First-principles data

MgZrSe2 [P63/mmc]; r²SCAN; mean electron mass 0.66 m_e
MgMn$_{5}$Br$_{12}$ [C2/m, monoclinic]; r2SCAN+U+rVV10; mean electron mass 1.60 m_e
Li$_{3}$IrF$_{7}$ [Cm, monoclinic]; r²SCAN; mean electron mass 43.00 m_e
C$_{22}$H$_{18}$Cu$_{4}$I$_{4}$N$_{4}$S$_{2}$ [P$\bar{1}$, triclinic]; r2SCAN+rVV10; mean electron mass 21.00 m_e
BaBr2·2H2O [C2/c]; r²SCAN; mean electron mass 0.36 m_e
calcium fluoroberyllate [I4$_{1}$/amd, tetragonal]; r²SCAN; mean electron mass 0.61 m_e
C$_{16}$H$_{6}$O$_{10}$Ti$_{2}$ [I4$_{1}$22, tetragonal]; r2SCAN+rVV10; mean electron mass 7.30 m_e
La$_{2}$PdSe$_{3}$ [Pnma, orthorhombic]; r2SCAN+rVV10; mean electron mass 1.10 m_e
Na$_{5}$CrCl$_{8}$ [Cmmm, orthorhombic]; r2SCAN+U+rVV10; mean electron mass 17.00 m_e
K$_{2}$Np(BO$_{3}$)$_{2}$ [R$\bar{3}$m, rhombohedral]; r²SCAN; mean electron mass 18.00 m_e
V$_{4}$O$_{3}$F$_{9}$ [P1, triclinic]; r2SCAN+U; mean electron mass 20.00 m_e
La$_{2}$Bi$_{2}$Ti$_{3}$O$_{12}$ [Fmm2, orthorhombic]; r²SCAN; mean electron mass 0.67 m_e
C$_{10}$H$_{8}$Cu$_{3}$I$_{3}$N$_{2}$S [P$\bar{1}$, triclinic]; r2SCAN+rVV10; mean electron mass 5.40 m_e
Ruddlesden–Popper SrNd$_{2}$Al$_{2}$O$_{7}$; r²SCAN; mean electron mass 0.61 m_e
ZnGeAsP [I2$_{1}$2$_{1}$2$_{1}$, orthorhombic]; r²SCAN; mean electron mass 0.25 m_e
FrGaS$_{2}$ [C2/c, monoclinic]; r2SCAN+rVV10; mean electron mass 0.31 m_e